First-principles data

Formula	Symmetry	Functional	Magnetocrystalline anisotropy K [MJ/m³]	MCA energy [meV per magnetic atom]
tetragonal AuCo2Hf3	P4/mmm	r2SCAN with spin–orbit coupling	1.20	0.38